First-principles data

compound & symmetry & method & modulus of elasticity in shear [GPa] & modulus of elasticity [GPa] \\
\hline
F5 Fe3 O2 & Cc & r2SCAN+U & 51 & 130 \\